## loss of one H atom from adsorbed WO(C$_2$H$_5$)Cl$_3$ to the W(110) surface, leaving WO(C$_2$H$_4$)Cl$_3$* and H*
harmonic transition-state theory on rev-vdW-DF2 results
remark: this method missed its lab check on barriers; a bond is so stretched that an adsorbate may be little more than its pieces
log10 of the backward rate constant in s⁻¹ (300 °C, per site at unit coverages): -0.3

## Li adatom on a freestanding 2H-MoTe$_2$ monolayer
rev-vdW-DF2 results
remark: a carrier spreads over the cell; not checked against measurements
binding energy of the free neutral atom to the sheet (positive if bound): 1.41 eV

## a-InGaZnO$_4$ at a low density of 5.24 g/cm³, O atom (bonded to 2 Ga and 1 Zn at 1.84 to 1.98 Å), non-defective cell, melt-quench realization 3
r2SCAN with semicore states results
remark: such values missed their lab check; a learned potential made the glass
quadrupole coupling C_Q of ¹⁷O: 5.18 MHz

## Y$_2$Rh$_3$Ge (R$\bar{3}$m), single-crystalline, specularity parameter p = 0, average over crystal orientations
PBEsol + a Boltzmann size-effect model results
remark: not checked against measurements; its bulk resistivity comes from a calculation that missed its lab check
square-wire resistivity at 295 K (5 nm wide): 65.0 μΩ cm
square-wire resistivity at 295 K (10 nm wide): 47.7 μΩ cm
square-wire resistivity at 295 K (20 nm wide): 39.0 μΩ cm
square-wire resistivity at 295 K (50 nm wide): 34.1 μΩ cm

## ruthenium metal (P6$_3$/mmc), compression ∥ [2$\bar{1}$$\bar{1}$0], all other σ$_{ij}$ = 0
r2SCAN results
remark: past the first instability in r2SCAN
transverse strain (along [0001], at 14% compressive strain): 4.1 %
transverse strain (along [0001], at 15.3% compressive strain): 5.1 %
transverse strain (along [0001], at 16% compressive strain): 5.8 %
transverse strain (along [0001], at 16.2% compressive strain): 6.1 %
transverse strain (along [0001], at 16.5% compressive strain): 6.5 %
transverse strain (along [0001], at 17% compressive strain): 7.1 %

## silicon (100)-(2×1) surface passivated with one OH and one H per dimer, OH groups in a line on one side of the dimer row, reaction O-H* + O-MoO2Cl* → (O)2MoO2* + HCl (later ligand exchange; following O-H* + MoO2Cl2 → O-MoO2Cl* + HCl; the grafted Mo is bonded to one O of the surface), cell cross-section 1.18 nm² parallel to the surface
ωB97M-V//r2SCAN+rVV10 results
remark: not checked against measurements
reaction energy (to the separated products): 0.71 eV
reaction energy (to the adsorbed products, before desorption): 0.48 eV
desorption energy of the gaseous product: 0.23 eV

## gaseous TiF(OH), name: fluoro(hydroxo)titanium
ωB97M-V without VV10//ωB97X-D3(BJ) results
dipole moment: 2.24 D

## Al substituting for Si at the coincidence interface of Si-terminated CoSi2(111) with Si-terminated 3C-SiC(111), one solute atom per 1.10 nm², matched at 9:13 surface cells, rotated by 13.9°, SiC strained by 1.5% and 1.5%
r2SCAN results
remark: not checked against measurements; an idealized interface, with no sites tried inside the SiC
free-surface segregation energy from a substitutional site in bulk CoSi2 (negative if bound) (solute on the CoSi2 fracture surface): -0.06 eV